First-principles data

According to RPBE//r2SCAN+rVV10, the reaction C5H13O2Si* + H2O → C5H14O2Si + OH* at a full inhibitor layer of trimethoxy(propyl)silane (bound by Si(nPr)(OMe)3 → SiC5H13O2* + CH2O* + ½ H2; 2.0 per nm²) on clean molybdenum (110) surface (supercell area of 1.54 nm²) (remark: r2SCAN+rVV10 missed its lab check on layers' densities and losses; other bonds change too) has an E(adsorbed products) − E(separated reactants) of 0.18 eV, an E(separated products) − E(separated reactants) of -1.09 eV and a ΔE$_{des}$ (gaseous product) of -1.26 eV.